Computed values

At the r2SCAN+rVV10 level, a substrate-free HfO2 film with a thickness of 6 cation layers, cut parallel to the (100) plane of the polar Pca21 crystal (polar axis c, 1×2 cell, bare, doped with 2 N for O and 1 O vacancy per 51 Å² cell, dopants in the outermost cation layer) (remark: not checked against measurements; the doped film is only metastable; the k-mesh can miss a band edge) shows a depth of the valence band maximum below the vacuum level of the face near the dopants of 7.08 eV, an IE (face away from the dopants) of 7.34 eV, an electron affinity (EA) at the face closest to the dopants of 3.10 eV, a far-side electron affinity of 3.37 eV and a calculated E_gap (counting any surface states) of 3.98 eV.
At the PBE0-D3(BJ)//ωB97X-D3(BJ) level, electron-impact ion-pair formation from gas-phase FeH(CO)4 giving Fe(CO)4⁺ and H⁻ (remark: not checked against measurements; a ground state's spin is unsure) shows a thermochemical threshold at 0 K of 9.17 eV.
According to rev-vdW-DF2, K adatom on freestanding monolayer 1T-SnS2 (remark: depends on the cell's size; not checked against measurements) has a binding energy of the free neutral atom to the sheet (positive if bound) of 2.86 eV.
According to rev-vdW-DF2//PBE0-D3(BJ), the gas-phase reaction MoOCl → MoO + Cl has a ΔH_298K of reaction of 471.5 kJ/mol.
At the HSE06-D3(BJ)//r2SCAN+rVV10 with a ωB97M-V cluster correction level, the etch step (*Si)2(*SiCl)Si• + BCl3(g) → (*Si)2(*SiCl)SiCl + BCl2(g) (the dangling bond taking Cl from BCl3) on Si(100)-(2×1), with one Cl on each dimer atom (1.18 nm² cell) (remark: r2SCAN+rVV10 missed its lab check on barriers; semilocal DFT tends to lower or remove radicals' barriers) shows an intrinsic barrier from the adsorbed state of 1.28 eV, a TS energy relative to separated reactants of 0.93 eV, a backward barrier from the adsorbed product state of 0.23 eV and an effective barrier including desorption, defined as the largest rise from any state to a later state of 1.28 eV.
At the B2GP-PLYP-D3(BJ)//ωB97X-D3(BJ) level, the gas-phase ion-pair formation e⁻ + PtO(OH) → PtO⁺ + OH⁻ + e⁻ (remark: not checked against measurements; spin-contaminated) shows a thermochemical threshold at 0 K of 11.56 eV.
At the r2SCAN+rVV10 level, an isolated Cu adatom on Cu(100) with 0.25 ML of In substituted into the surface layer (remark: the added element's arrangement is assumed) shows an adatom–Cu bond length (shortest) at the lowest-barrier diffusion transition state of 2.22 Å, a vertical distance above the clean surface's outermost atom at the saddle of the minimum-barrier hop of 1.42 Å, a Bader charge at the transition state of the lowest-barrier hop of -0.03 e and a magnitude of the Hirshfeld atomic spin population N↑ − N↓ of the adatom at the easiest hop's saddle point of 0.00 μ_B.
At the DFT-PBEsol level, tantalum cluster (n = 2) on a bare TiC(100) substrate (lowest-energy geometry found, no chemical reaction with the support) (remark: the same calculation in r2SCAN+rVV10 missed its lab check) shows an island binding energy per atom with respect to well-separated adatoms (> 0 if bound) of 0.35 eV, an energy cost of splitting off one atom as an isolated adatom of 0.69 eV, an E_form per atom (vs. bulk metal) of 2.23 eV and an E_b/n relative to isolated gas-phase atoms (positive = bound) of 6.70 eV.